DFT results

LAK on r²SCAN geometries gives an O atom (bonded to 4 In; to 3 In without the defect; 3.52 Å from the defect) at an O vacancy (charge 0; the missing O was bonded to 3 In; nearest metals In at 1.7 Å, In at 2.1 Å, In at 2.1 Å, In at 3.1 Å and In at 3.6 Å) in amorphous In-Ga-Zn-O (In:Ga:Zn = 10:1:1) (remark: such values missed their lab check; a learned potential made the glass) a quadrupole coupling C_Q of ¹⁷O of 3.07 MHz.
ωB97M-V/SMD//B3LYP-D4 gives the reaction in which OH⁻ cleaves the Nb–N bond of NbO(OH)2-NHNbO(OH)2, a model fragment of an oxidised niobium nitride surface, in an aqueous medium (3 additional explicit water molecules, 1 M etchant, hydrolysis) (remark: this method missed its lab check; the metal has fewer neighbors than in many solids, so may react far more easily than its film; the metal may hold too few waters; ωB97M-V's barriers on metals are below measured ones; forms with a further bridge, which can be much lower, were left out) a Gibbs energy barrier at 25 °C (largest rise from the reactants or any minimum reached first) of 54.4 kJ/mol and a log10 of the Eyring rate per bond in s⁻¹ (25 °C, 1 mol/L of etchant) of 3.3.